Within r2SCAN meta-GGA, molybdenum diffusing by the vacancy mechanism in cubic ScAl (space group Pm-3m) (at an Al lattice site with a paired Al vacancy, rich limits bounded by the pure elements or by spontaneously forming vacancies, no competing compounds included) (remark: this method missed its lab check; the whole cell distorts, so it may depend on the cell's size; an upper bound; diffusion in real samples may be far faster) is found to have a Sc-rich activation energy for diffusion via equilibrium vacancies of 3.52 eV and an Al-rich activation energy for diffusion via equilibrium vacancies of 4.51 eV.

Within PBE0-D3(BJ)//ωB97X-D3(BJ), the gas-phase abstraction Mo((CH3)3CN)2Cl2 + SiCl3 → Mo((CH3)3CN)2Cl + SiCl4 (remark: the same calculation in ωB97M-V missed its lab check on transition metals' reaction enthalpies) is found to have a H(products) − H(reactants) at 298 K of -35.2 kJ mol⁻¹.

Within TASK, near-interface In_Hf in an a-HfO$_2$/a-InGa$_3$Zn$_2$O$_8$ stack (interface 2, depth 5.7 Å into a-HfO$_2$, 7 oxygen neighbors) (remark: one site in one model; shallow levels aren't counted; includes a wider rearrangement of the stack) is found to have a charge state stable throughout the band gap of amorphous InGa$_3$Zn$_2$O$_8$ of -1 e.

Within binary-encounter-Bethe (BEB) theory on G0W0 levels//ωB97X-D3(BJ), gaseous AlMe3(OH2) (name: aquatrimethylaluminium) (remark: this method missed its lab check) is found to have a maximum total electron-impact ionization cross section of 16.1 Å².

Within ωB97M-V//ωB97X-D3(BJ), gaseous Mn(iPr-amd)2 (name: bis(N,N'-diisopropylacetamidinato)manganese) (remark: not checked against measurements) is found to have an adiabatic ionization energy of 6.14 eV.

Within optB86b-vdW on r2SCAN geometries, Sc migration by the vacancy mechanism in CuAl2 (space group I4/mcm) (on Al's site, paired with a vacancy of Al) (remark: the same calculation in r2SCAN missed its lab check; an upper bound) is found to have an extrinsic diffusion activation energy (fixed vacancy concentration) of 0.50 eV.

Within r2SCAN on r2SCAN+rVV10 geometries, the reaction Si-O + HCl → Si-Cl + H-O of one molecule with one Si-O bond in La$_2$Si$_2$O$_7$ in the amorphous state (single site picked for low TS energy, d(Si–O) = 1.6 Å, attacked Si coordination 4 O, leaving O coordination 1 Si + 2 La, angles to the bond at that O = 95°, 116°) (remark: the same calculation in r2SCAN+rVV10 missed its lab check on reaction energies; a learned potential made the glass; other bonds change too; the search is unsure in glasses with a metal; the molecule falls apart with no barrier; the attacked bond doesn't fully break) is found to have a product-state energy with the free molecule plus empty glass as the zero of energy (negative = more stable) of 0.69 eV.

An In atom (bonded to 6 O; 3.60 Å from the defect) at an O vacancy holding one H (charge +1; as H on metal; the missing O was bonded to 3 In and 1 Zn; nearest metals Zn at 1.8 Å, In at 2.2 Å, In at 2.3 Å, In at 2.8 Å and In at 2.9 Å) in amorphous indium-zinc oxide (1:1 In:Zn) was studied in r2SCAN meta-GGA (remark: such values missed their lab check, which had only other elements; a learned potential made the glass), where its ¹¹⁵In quadrupolar coupling constant C_Q equals 231 MHz and its η$_Q$ equals 0.27.

Within r2SCAN+rVV10, a Si atom (in C3H9OSi; bonded to H, O and C, and to O of the surface) of the adsorbed product of the step O-H* + SiHMe(OEt)2 → O-SiHMe(OEt)* + EtOH on amorphous SiO$_2$ with 4.1 OH groups/nm² (adsorbate coverage of 0.69 per nm²) (remark: one small patch, and a learned potential made the glass; the surface is metastable, as it has a lower form; the product may have lower forms) is found to have a Si-H bond distance of 1.48 angstrom, a Si-O bond distance of 1.66 angstrom, a Si-C bond distance of 1.84 angstrom, a d(Si–O_surf) of 1.64 angstrom and a height relative to the topmost heavy atom of the surface before adsorption of 0.8 angstrom.

An In atom (bonded to 6 O; 3.20 Å from the defect) at an O vacancy holding one H (charge -1; as H on metal; the missing O was bonded to 1 In, 1 Ga and 2 Zn; nearest metals Ga at 2.0 Å, Zn at 2.1 Å, Zn at 2.1 Å, In at 2.5 Å and Ga at 3.3 Å) in amorphous In-Ga-Zn-O (In:Ga:Zn = 3:1:2) was studied in HSE06 on r2SCAN geometries (remark: such values missed their lab check, which had only other elements; a learned potential made the glass; it may ionize in a larger cell; metals trap two of the electrons, and in HSE06 such forms are almost never as stable as charge +1), where its ¹¹⁵In quadrupolar coupling constant C_Q equals 302 MHz.

Within PBEsol on HSE06 geometries, Ti on Mg's site next to a vacancy of Mg in MgO (space group Fm-3m) (charge -1, spin 1/2, about Cs symmetry, nucleus: Mg with 6 O at 2.09 to 2.12 Å, 3.04 Å from the atom with the most spin, mean of 2 alike) (remark: the isotropic part lacks core polarization) is found to have an isotropic HFCC of magnesium-25 of -0.71 MHz and a ²⁵Mg axial hyperfine parameter b (A∥ = a + 2b) of -0.17 MHz.

Within PBEsol on r2SCAN geometries, migration of the titanium interstitial in hexagonal Ta$_2$AlC (space group P6$_3$/mmc) (remark: not checked against measurements; a lower, disordered structure isn't counted; a lower resting form isn't counted) is found to have an E$_m$ in the (001) plane of 0.94 eV and a highest saddle-point energy along the Ti diffusion path relative to bulk Ti of 3.41 eV.

Within r2SCAN meta-GGA, Al on Ga's site next to interstitial O in InGaZnO4 (space group P2/m) (with its cations ordered, net spin 1 μB at charge -1 and 0 μB at charge -2, in a metastable form at charge -2) (remark: one charge is never the lowest (negative U); the pair isn't bound at some charges; such energies were too low in their lab check) is found to have a vertical excitation energy from the defect level to the CBM, initial charge state -2 of 1.22 eV and a vertical photoluminescence energy for hole capture at charge -2 of 0.57 eV.

a free-standing (101) film of 6 cation layers cut from tetragonal (P42/nmc) HfO2 (indexed on a 3.6 × 3.6 × 5.2 Å cell, bare, doped with 2 Lu for Hf and 1 O vacancy per 45 Å² cell, dopants in the middle layers) was studied in PBEsol on r2SCAN+rVV10 geometries (remark: not checked against measurements; includes the doped film's leaving its phase), where its energy of solution of Lu from cubic bixbyite Lu$_2$O$_3$, releasing monoclinic HfO$_2$ equals -0.481 eV per Lu and its absolute change on doping in the vacuum-level difference between the two faces equals 0.94 eV.

Within optB88-vdW//rev-vdW-DF2, CH$_3$CH$_2$CHC(ads) → CH$_3$CHCHC(ads) + H(ads) on tetragonal MoSi$_2$(110) (Mo/Si termination) (remark: not checked against measurements) is found to have a reaction energy E$_{rxn}$, non-interacting separate adsorbates of 0.08 eV.

CH3C(C)NC adsorbed on Al/Co-terminated CoAl(110) precovered with 3.3 AlCl per nm² (0.91 nm² cell) was studied in RPBE//rev-vdW-DF2 (remark: the same calculation in rev-vdW-DF2 missed its lab check on clean surfaces; the program warned about an electronic state), where its change in adsorption energy relative to the clean surface (positive = weaker binding) equals 0.11 eV.